DFT results

Crystal, System, Functional, Remark, Energy of the transition state relative to the neutral passivated site alone and H2 in the gas [eV]
"Si dangling bond with one back bond each to Ge, O and Si near the SiO2/Si0.5Ge0.5(001) interface (Si0.5Ge0.5 strained to Si)", "0.7 Å into the Si0.5Ge0.5 from interface 2, total charge 0, reaction: Si-H + H′2 → Si-H′ + HH′", r2SCAN+rVV10, one path at one site in one model; the same calculation in HSE06 missed its lab check, 2.14